First-principles data

1. AlB2-type hafnium diboride(10-11) surface: r²SCAN (remark: on (10−11), next to B and Hf) r2SCAN activation energy for N2 dissociation from the gas phase 0.23 eV, DFT-r2SCAN energy of side-by-side N2 dissociation products -3.44 eV
2. Ca3Pt4Al7(010) surface (Immm): r²SCAN (remark: on the Ca3Al side of (010), with the saddle 0.06 eV below the gas) r2SCAN activation energy for N2 dissociation from the gas phase 0.00 eV
3. Na2AgIn3(100) surface (Pmm2): r²SCAN (remark: on the first side of (100), next to In and Na) r2SCAN activation energy for N2 dissociation from the gas phase 3.24 eV, r²SCAN barrier height ΔE‡ for dissociating adsorbed N2 3.37 eV, DFT-r2SCAN transition-state energy for bond cleavage in N2 3.242 eV, DFT-r2SCAN energy of side-by-side N2 dissociation products 2.30 eV
4. Hf4TaN4(001) surface (I4/m): r²SCAN (remark: on (001), with the saddle 1.91 eV below the gas) r2SCAN activation energy for N2 dissociation from the gas phase 0.00 eV
5. NiB (nickel monoboride) (Cmcm), (111)-oriented surface: r²SCAN (remark: on (111), next to B and Ni) r2SCAN activation energy for N2 dissociation from the gas phase 1.87 eV, DFT-r2SCAN energy of side-by-side N2 dissociation products -0.70 eV
6. Y5Ir3 (P63/mcm), (0001) surface: r²SCAN (remark: on (0001), with the saddle 1.16 eV below the gas) r2SCAN activation energy for N2 dissociation from the gas phase 0.00 eV
7. MnFeB3 (Cmcm), (010) surface: r²SCAN (remark: on (010), next to B and Fe) r2SCAN activation energy for N2 dissociation from the gas phase 2.36 eV, DFT-r2SCAN energy of side-by-side N2 dissociation products 0.42 eV
8. YO (yttrium(II) oxide) (R-3m), (01-12)-oriented surface: r²SCAN (remark: on (01−12), with the saddle 1.74 eV below the gas) r2SCAN activation energy for N2 dissociation from the gas phase 0.00 eV
9. Sc6In2O (Fm-3m), (100) surface: r²SCAN (remark: on the Sc4O side of (100), with the saddle 3.95 eV below the gas) r2SCAN activation energy for N2 dissociation from the gas phase 0.00 eV
10. Y2Zn15Al2 (R-3m), (0001) surface: r²SCAN (remark: on the YZn3 side of (0001), next to Y and Zn) r2SCAN activation energy for N2 dissociation from the gas phase 0.95 eV, r²SCAN barrier height ΔE‡ for dissociating adsorbed N2 1.41 eV, DFT-r2SCAN transition-state energy for bond cleavage in N2 0.949 eV, DFT-r2SCAN energy of side-by-side N2 dissociation products -0.68 eV
11. Hf2Zr2O(100) surface (P4/mmm): r²SCAN (remark: on the HfZr side of (100), with the saddle 3.29 eV below the gas) r2SCAN activation energy for N2 dissociation from the gas phase 0.00 eV
12. Tm4PtGe3(001) surface (Pmm2): r²SCAN (remark: on the first side of (001), next to Ge and Tm) r2SCAN activation energy for N2 dissociation from the gas phase 0.74 eV
13. La3MgO(100) surface (Pm-3m): r²SCAN (remark: on the La2O side of (100), with the saddle 2.35 eV below the gas) r2SCAN activation energy for N2 dissociation from the gas phase 0.00 eV